Simulation summary

- La1 Si1 Zn1 in P-6m2, No. 187: r2SCAN-L cell volume per atom 22.5 Å^3/atom
- Sn3GeSe8 in P2/m: rVV10 cell volume per atom 26.1 Å^3/atom
- B1 Si1 Ta2 in P6_3/mmc, No. 194: PBEsol cell volume per atom 14.1 Å^3/atom
- Ba3 In1 O1 in Pm-3m, No. 221, (001) plane strained biaxially by +2%: TM cell volume per atom 33.3 Å^3/atom
- Au1 Ga1 Ni1 Sr1 in R3m, No. 160: HSE06 cell volume per atom 21.9 Å^3/atom
- Ag1 Ir2 Y2 in Immm, No. 71: HSE06 cell volume per atom 20.7 Å^3/atom
- Al3 Fe6 Si2 V1 in Cmmm, No. 65: HSE06 cell volume per atom 10.8 Å^3/atom
- Hg1 S4 Sb2 in C2/m, No. 12: r2SCAN+rVV10 cell volume per atom 25.0 Å^3/atom